We ran r²SCAN+SOC on a neutral native Ag interstitial in Au12Ag3Cu (#123) (32-atom cell, chemical potentials of the pure elements) (remark: doubtful: it includes the strain energy of another functional's geometry) and found that its E_f is 2.93 eV.
When a neutral missing S atom (site 2 of 4) in Bi5S7 (#12) (36-atom host supercell, S-rich regime) is calculated with BEEF-vdW (remark: doubtful: it includes the strain energy of another functional's geometry), the E_f is 0.66 eV.
When a neutral Si interstitial in La2Ru5Si4 (Fmmm) (33-atom cell, from the pure elements) is calculated with GGA-PBEsol, the E_f is 1.30 eV.
We ran OFR2 on a neutral missing Sb atom in AuSnSb (#156) (27-atom cell, chemical potentials of the pure elements) (remark: doubtful: it includes the strain energy of another functional's geometry) and found that its E_f is 1.02 eV.
When neutral B at an interstitial site in Sc8Te (#189) (27-atom host supercell, Sc-rich regime) is calculated with GGA-PBEsol, the E_f is -0.04 eV.
We ran PET-OMAD-S (machine-learned potential) on a neutral missing Si atom (next to 9 Si, 1 Ti, 2 W and 2 Zr) in ZrTiW2Si8 (#21) (24-atom cell, chemical potentials of the pure elements) and found that its E_f is 1.62 eV.
When a neutral native Na interstitial in NaY3SiS7 (#173) (24-atom cell, chemical potentials of the pure elements) is calculated with PET-OMat-S (machine-learned potential), the E_f is 1.16 eV.
We ran optB86b-vdW on a neutral H interstitial in CsRb2BiF6 (R3) (40-atom cell, from the pure elements) (remark: doubtful: it includes the strain energy of another functional's geometry) and found that its E_f is 2.04 eV.
We ran HSE on neutral H at an interstitial site in In3Ga3AlSb7 (#8) (42-atom cell, chemical potentials of the pure elements) and found that its E_f is 1.40 eV.
We ran r²SCAN+SOC on a neutral Zr-on-Hf antisite (site 3 of 3) in Hf6ZrN7 (C2/m) (42-atom cell, from the pure elements) (remark: doubtful: it includes the strain energy of another functional's geometry) and found that its E_f is -0.20 eV.
We ran MS-B86bl on a neutral Ag-on-Al antisite in ScAgCuAl (F-43m) (32-atom cell, from the pure elements) (remark: doubtful: it includes the strain energy of another functional's geometry) and found that its E_f is 0.85 eV.
We ran r²SCAN on a neutral missing Cd atom (site 5 of 6) in Cd6ZnS2Se5 (#160) (42-atom cell, chemical potentials of the pure elements) and found that its E_f is 4.29 eV.
When a neutral Te-on-Cd antisite (site 4 of 4) in MgCd4Se2Te3 (Cm) (30-atom cell, from the pure elements) is calculated with PET-OMat-S (machine-learned potential), the E_f is 2.24 eV.
We ran PET-OMAD-S (machine-learned potential) on a neutral missing Pt atom in IrPt3Sb8 (#148) (24-atom cell, chemical potentials of the pure elements) and found that its E_f is 3.21 eV.
We ran r²SCAN on neutral In on the Ga site in Sc2InGaN4 (#160) (32-atom cell, chemical potentials of the pure elements) and found that its E_f is 0.65 eV.
We ran PET-OMat-S (machine-learned potential) on neutral Mg on the In site in Mg2NbIn (#123) (32-atom cell, chemical potentials of the pure elements) and found that its E_f is 0.63 eV.
When neutral H at an interstitial site in Ni6In2N (#123) (36-atom cell, chemical potentials of the pure elements) is calculated with HSE (remark: doubtful: it includes the strain energy of another functional's geometry), the E_f is -0.79 eV.
We ran r²SCAN on neutral Mg on the Pd site in Mg3Y3PtPd2 (#157) (54-atom cell, chemical potentials of the pure elements) and found that its E_f is 2.44 eV.
When a neutral native Pd interstitial in Pd2SnSe3 (#147) (36-atom cell, chemical potentials of the pure elements) is calculated with r²SCAN, the E_f is -0.58 eV.
We ran SevenNet-0 (machine-learned potential) on a neutral missing O atom (next to 1 Hf and 2 Ti) in Hf2TiGeO8 (#10) (24-atom cell, chemical potentials of the pure elements) and found that its E_f is 5.27 eV.
We ran GGA-PBEsol on a neutral missing Ni atom (site 2 of 4) in TiNi9Sb2 (#123) (48-atom cell, chemical potentials of the pure elements) and found that its E_f is 0.67 eV.
When neutral O at an interstitial site in ScRuGa5 (#123) (28-atom cell, chemical potentials of the pure elements) is calculated with SevenNet-0 (machine-learned potential), the E_f is -2.41 eV.
We ran r²SCAN+SOC on neutral Pd on the Hf site in HfPd3 (#221) (32-atom host supercell, Hf-rich regime) and found that its E_f is 3.60 eV.
We ran r²SCAN on a neutral missing Ti atom in YTiPt6 (#123) (32-atom cell, chemical potentials of the pure elements) and found that its E_f is 4.53 eV.
We ran PET-OMat-S (machine-learned potential) on a neutral missing Sc atom in Sc6InN7 (#148) (28-atom cell, chemical potentials of the pure elements) and found that its E_f is 8.91 eV.
We ran MACE-MPA-0 (machine-learned potential) on a neutral missing Li atom (site 2 of 3) in Li3BiO4 (#13) (32-atom cell, chemical potentials of the pure elements) and found that its E_f is 4.02 eV.
When a neutral native Sn interstitial in PdSnS (#29) (24-atom cell, chemical potentials of the pure elements) is calculated with PET-OMat-S (machine-learned potential), the E_f is 3.13 eV.
We ran LDA on a neutral native Br interstitial in La2GeBr2 (#164) (35-atom cell, chemical potentials of the pure elements) (remark: doubtful: it includes the strain energy of another functional's geometry) and found that its E_f is -1.23 eV.
When a neutral missing Ti atom in Ti2WNi (#225) (32-atom cell, chemical potentials of the pure elements) is calculated with PET-OMat-S (machine-learned potential), the E_f is 3.58 eV.
When a neutral Ge vacancy in SrRh6Ge3Si (P-6m2) (33-atom cell, from the pure elements) is calculated with r²SCAN, the E_f is 3.47 eV.
When a neutral S vacancy (site 3 of 6) in a sheet of Hf2S3Se (36-atom cell, from the pure elements) is calculated with SevenNet-l3i5 (machine-learned potential), the E_f is 2.51 eV.
We ran LDA on neutral H at an interstitial site in Ga3AlAs2Sb2 (#1) (32-atom cell, chemical potentials of the pure elements) (remark: doubtful: it includes the strain energy of another functional's geometry) and found that its E_f is 0.87 eV.